Simulation summary

optB88-vdW gives tin vanadium hydride (SnVH₃) [Cmcm] (remark: doubtful: it includes the strain energy of another functional's geometry) an energy of formation of 0.2 eV/atom.
PBEsol predicts that tantalum vanadium oxide (Ta₃VO₁₀) [Pm] (at p = 6 GPa) has a volume of 11 Å³/atom.
r2SCAN predicts that ThCoSn4 [Cmcm] has a density of 9.058 g/cm³, a mean distance to the nearest neighbour of 2.768 Å, a lattice constant a of 4.310 Å, a lattice constant b of 19.92 Å, a lattice constant c of 6.542 Å and a mean distance from the Sn site to its first shell of neighbours of 3.096 Å.
PBE+U gives Ba3VRu2O9 [P63/mmc] a largest spin moment on one atom of 1.360 μB.
PET-OMat-S (machine-learned potential) predicts that cesium niobium tungsten oxide (CsNbWO₆) [Imma] (+4.5% biaxial strain in (100), no Poisson relaxation) has an energy relative to the unstrained cell of 54.17 meV/atom and a mean in-plane stress, positive in tension of 10.88 GPa.
BLYP gives TaSbO5 [Pm] (remark: doubtful: it includes the strain energy of another functional's geometry) an energy of formation of -1.9 eV/atom.
PBE predicts that scandium lanthanum oxide (ScLaO₃) [R3c] has an energy of formation of -3.5 eV/atom.
PBEsol gives strontium tin titanium selenide (SrSnTi₂Se₆) [P4/mmm] (remark: doubtful) a density of states within about 0.2 eV of the Fermi level of 0.396 states/eV per atom.
PBE predicts that Co₅Ge₂Si₃ [C2/m] has a net moment of 0.2 μB/atom.
PBE gives Ta₂CN [P4/nmm] (under biaxial strain of +1% in the (100) plane) a volume of 11 Å³/atom.
LDA predicts that rhombohedral Ni3Se2 [R32] (-0.5% biaxial strain in the (0001) plane) (remark: without LO-TO splitting) has a top optical phonon of 298 cm-1.
MACE-MPA-0 (machine-learned potential) predicts that zinc molybdenum tungsten nitride (Zn₆MoWN₈) [Pm] (under biaxial strain of +1.5% in the (010) plane) has a volume of 13 Å³/atom.
PET-OMAD-S (machine-learned potential) predicts that gallium aluminum antimonide (GaAlSb₂) [P3m1] (under biaxial strain of -0.5% in the (101̄0) plane) has a volume of 29 Å³/atom.
rVV10 predicts that Sn₂Cd₆Se₅Te₃ [Pm] has a density of states within about 0.4 eV of the Fermi level of 0.139 states/eV per atom.
PBE predicts that ScInN2 [R-3m] (remark: without LO-TO splitting) has a top optical phonon of 563 cm-1.
rev-vdW-DF2 gives lead zirconate (PbZrO₃) [P4mm] a hole mass (harmonic mean over directions) of 0.592 m_e.
PBEsol predicts that scandium lanthanum aluminum oxide (Sc₂LaAlO₆) [R3] (in the Sc₂InAlO₆ lattice) has a mean distance to the nearest neighbour of 1.972 Å and a mean distance from the La site to its 6 nearest neighbours of 2.477 Å.
TPSS gives rubidium mercury bromide (RbHgBr₃) [Pm3̄m] a volume of 36 Å³/atom.
LAK predicts that intermetallic ScAuGa [P6₃mc] has a density of states within about 0.2 eV of the Fermi level of 0.569 states/eV per atom.
PBE+U predicts that CsVSi₂O₆ [Pmn2₁] has a net moment of 0.2 μB/atom.
PBE+U predicts that cobalt manganese nickel oxide (Co₂MnNi₃O₈) [R3̄m] has an energy of formation of -1.4 eV/atom.
PBEsol gives scandium titanium oxide (Sc₂Ti₂O₇) [C2/m] (+1.5% [100] uniaxial strain, lateral dimensions fixed) an energy relative to the unstrained cell of 2.270 meV/atom and a uniaxial stress, positive in tension of 3.980 GPa.
r2SCAN predicts that niobium cadmium arsenide (Nb₂Cd₃As₄) [P4̄3m] has a volume of 24 Å³/atom.
PBE gives zirconium nickel boride (Zr₃Ni₂₀B₆) [Fm3̄m] a net moment of 0.0 μB/atom.